Computed values

[PBEsol] trigonal ZnO [P3m1, no. 156], biaxial ε_∥ = +2.4%, (0001) plane: lowest q = 0 optical phonon frequency ν_opt (minus sign if imaginary) = 57.99 cm^-1
[PBEsol] tetragonal Mg2CsKP2 [P4mm, no. 99]: computed minimum vertical band gap = 1.589 eV
[LDA] rhombohedral B7P2N3Sb2 [R3m, no. 160]: density of states within about 0.4 eV of the Fermi energy = 0.143 states/eV per atom
[HSE06] orthorhombic GaInPAs [Pmm2, no. 25]: computed minimum vertical band gap = 1.107 eV
[rigid-ion Morse (force field)] orthorhombic ZrZn2O4 [Imma, no. 74]: V/N = 11.7 A^3/atom
[LDA (VWN)] monoclinic Y2SrF8 [C2/m, no. 12], ε = -1.5% along [001], all other strain components zero: computed minimum vertical band gap = 7.030 eV
[r2SCAN] trigonal LiRbGeF6 [P312, no. 149]: lowest q = 0 optical phonon frequency ν_opt (minus sign if imaginary) = 66.16 cm^-1, ε_∞ (isotropic average) = 1.866, polarization-averaged long-wavelength refractive index = 1.366, double refraction (n_e − n_o) = -0.003
[SG4] rhombohedral Ga3In2PAs4 [R3m, no. 160]: V/N = 24.2 A^3/atom
[TM] monoclinic AgCoTe4 [P2/m, no. 10], under 1 GPa: density of states within about 0.2 eV of the Fermi energy = 0.569 states/eV per atom
[PBEsol] orthorhombic Ag2GeTe3 [Imm2, no. 44]: density of states within about 0.2 eV of the Fermi energy = 0.223 states/eV per atom, G_VRH = 13.68 GPa, polycrystalline Young's modulus (Hill) = 37.53 GPa, Poisson's ratio (Voigt–Reuss–Hill average) = 0.371, v_L (polycrystal) = 3.304 km/s, shear sound speed (polycrystalline) = 1.494 km/s
[PBEsol] CuAu-ordered GaAs0.5Sb0.5: second-order elastic constant C44 = 43.63 GPa, Poisson's ratio (Voigt–Reuss–Hill average) = 0.253, empirically estimated Vickers hardness = 5.248 GPa, v_L (polycrystal) = 4.389 km/s, shear sound speed (polycrystalline) = 2.523 km/s, elastic Debye temperature θ_D = 283.2 K
[rMS-RPBEl] tetragonal Ta2ZrCN2 [I4mm, no. 107] (remark: doubtful: it includes the strain energy of another functional's geometry): enthalpy of formation = -0.96 eV atom⁻¹
[HSE06] monoclinic PbNa2GeSe4 [Cm, no. 8], (010)-plane biaxial strain: +2.25%, cell clamped out of plane: computed minimum vertical band gap = 2.376 eV
[r2SCAN] Sc2AlIn3Se6 [Cm] (remark: doubtful: the cells may differ in a second way, such as a distortion that only some of them made, so their differences needn't come from the stated change): conduction-band effective mass = 0.65 mₑ
[HSE06] tetragonal Ni2C [I4/mcm, no. 140] (remark: doubtful): V/N = 8.9 A^3/atom
[PBEsol] orthorhombic PbSn5SiO8 [Imm2, no. 44]: highest Γ-point phonon frequency of the simulation cell = 828.4 cm^-1